Calculated properties

A 2D sheet of Re2VS4Se2 (+1% biaxial strain in its plane) was studied in rev-vdW-DF2 (remark: doubtful), where its work function equals 4.14 eV.